Computed values

## orthorhombic TaTiSi4 [F222, #22], neutral Ti vacancy, 36 atoms per supercell, pure elements as reference
DFT-PBE results
formation energy: 3.8 eV

## rhombohedral MgGaInO4 [R3m, #160], N substituting for O (next to 3 In and 1 Mg), x_N = 25%
DFT-PBEsol results
length of lattice vector a: 3.330 Å
length of lattice vector c: 26.19 Å
mean dopant–neighbour distance over the 4 closest atoms: 2.203 Å
volumetric strain based on volume per atom: 2.947 %

## orthorhombic FeMgF4(100) slab [Cmmm, #65], film 10.0 angstroms in thickness
DFT-PBEsol results
surface energy σ: 0.6 J m-2

## Sc3InN4 [P4/mmm], neutral N vacancy (next to 6 Sc), 32-atom cell, from the pure elements
DFT-PBEsol results
formation energy: 3.9 eV

## fcc platinum
DFT-PBE results
DOS within ~0.4 eV of EF: 1.500 states/eV per atom

## orthorhombic Zn2Ca3SrN4 [Amm2, #38]
DFT-r2SCAN results
effective mass of electrons: 1.26 m_0

## cubic Ge3As4 [P-43m, #215]
PET-OMAD-S (machine-learned potential) results
bulk modulus: 48 GPa

## monoclinic Sb2O5 (antimony(V) oxide) [C2/c, #15], Ti substituting for Sb, sublattice concentration 1/8
DFT-r2SCAN results
length of lattice vector a: 12.70 Å
b: 4.791 Å
length of lattice vector c: 5.449 Å
mean dopant–neighbour distance over the 6 closest atoms: 1.997 Å
volumetric strain based on volume per atom: -0.226 %

## trigonal ZrTe2O8 [P-3m1, #164]
PBE+D3(BJ) results
low-frequency dielectric constant: 14

## orthorhombic HfSiC2 [Cmc2_1, #36], neutral Si vacancy, biaxially strained by +1.5% in the (10-10) plane (ordered-cell indices), supercell of 32 atoms, chemical potentials of the pure elements
DFT-PBEsol results
remark: doubtful: the cells may differ in a second way, such as a distortion that only some of them made, so their differences needn't come from the stated change
formation energy: 4.4 eV

## Al5Cu, (001)-oriented film, ~13 Å thick ({111} of the parent cubic lattice), outermost Al replaced by Pt
DFT (LDA) results
remark: doubtful
DOS within ~0.2 eV of EF: 0.294 states/eV per atom

## monoclinic ordered Hf0.5Zr0.5S2 [P2_1/m, #11], isolated sheet, number of layers: 2
PBE+D3(BJ) results
harmonic mean of the directional hole effective masses: 0.263 m_0